According to r2SCAN+D3(BJ)-ATM, the W_Al defect in chalcopyrite silver aluminum disulfide (I-42d) (1 in 10) has a net spin magnetic moment per cell of 1 μ_B and a highest spin moment of any atom of 0.547 μ_B.

At the r2SCAN meta-GGA level, Bi substituting for Mg in MgGeP2 (I-42d) (1 in 10) shows a net spin magnetic moment per cell of 0.978 μ_B and a highest spin moment of any atom of 0.175 μ_B.

At the DFT (PBEsol) level, the neutral H_i defect in Cs2NaAsBr6 (Fm-3m) (30-atom cell) (remark: doubtful: the moment doesn't fit the electron count, so bands are partly filled on this k-mesh) shows a net spin magnetic moment per cell of 0.855 μ_B and a highest spin moment of any atom of 0.185 μ_B.

According to HSE06 hybrid DFT, the Br_Se defect (next to 3 Cr and 1 Mn) in AgCr4MnSe8 (I-4m2) (1 in 16) has a net spin magnetic moment per cell of 33 μ_B and a highest spin moment of any atom of 4.460 μ_B.

At the r2SCAN+rVV10 level, the Ir_Pb defect in pyrite-type plumbic oxide (1 in 8) (remark: doubtful: the moment doesn't fit the electron count, so bands are partly filled on this k-mesh) shows a net spin magnetic moment per cell of 1.469 μ_B and a highest spin moment of any atom of 0.766 μ_B.

According to DFT (PBEsol), the Hf_Mg defect in antifluorite dimagnesium germanide (Fm-3m) (1 in 16) (remark: doubtful: the moment doesn't fit the electron count, so bands are partly filled on this k-mesh) has a net spin magnetic moment per cell of 1.167 μ_B and a highest spin moment of any atom of 0.192 μ_B.

According to DFT (PBEsol), a substitutional vanadium impurity at the Pt site in platinum dinitride (Pa-3) (1 in 8) (remark: doubtful: the moment doesn't fit the electron count, so bands are partly filled on this k-mesh) has a net spin magnetic moment per cell of 1.279 μ_B and a highest spin moment of any atom of 1.318 μ_B.

At the DFT (PBEsol) level, the C_P defect (site 1 of 2) in In2Al2NP3 (Pmm2) (1 in 12) (remark: doubtful: the moment doesn't fit the electron count, so bands are partly filled on this k-mesh) shows a net spin magnetic moment per cell of 0.564 μ_B and a highest spin moment of any atom of 0.074 μ_B.